Compound; Symmetry; Case; Functional; Remark; Ionization potential [eV]; experimental value
Mo4Se5STe2; -; nanosheet; DFT (LDA); doubtful; 5.38; -
AlN(110) surface; Fm-3m; 4.3 Å thick film; DFT-HSE06; -; 5.11; AlN (P63mc): ionisation energy 9.5 eV (air-exposed epitaxial film, unchanged after sputter and anneal, synchrotron ARUPS)
In2AlAsSb2(11-20) surface; P3m1; 9.0 Å thick film; HSE03; -; 5.14; -
TiO2; -; (100)-oriented slab, approx. thickness 14 Å, S instead of the outermost O; rVV10; -; 6.37; -
orthorhombic LaLuO3(100) surface; -; 9.0 Å thick film; PBE+D3(BJ); -; 5.22; -
ordered SnS1.5Se0.5; Pm; nanosheet, 2 ML; DFT-HSE06; -; 6.88; -
wurtzite BP(11-20) surface; P63mc; 9.5 Å thick film; HSEsol; -; 5.93; -
Al2NP; R3m; (11-20) surface, 5.2 Å film; DFT-r2SCAN; -; 5.40; -
Na3Ag2Cl5(010) surface; Immm; 8.3 Å thick film; DFT-PBE; -; 5.13; -
matlockite-type SrFCl(100) surface; -; 8.3 Å thick film; r²SCAN+D3(BJ)-ATM+SOC; -; 6.94; -
ordered Zr0.5Ti0.5O2(100) surface; Pmma; 7.8 Å thick film; DFT-r2SCAN; -; 6.95; -
Ca2NCl(11-20) surface; R-3m; 7.2 Å thick film; DFT-PBE; -; 2.27; -
InAlAsSb(11-20) surface; P3m1; 8.7 Å thick film; DFT-PBEsol; -; 5.09; -
A-type Y2O3(11-20) surface; -; 3.6 Å thick film; HSE06@PBE; -; 5.76; -
Al3PAs2(11-20) surface; P3m1; 5.9 Å thick film; DFT-PBEsol; -; 5.44; -
Mo2SeSTe2; -; sheet; rSCAN; doubtful; 5.96; -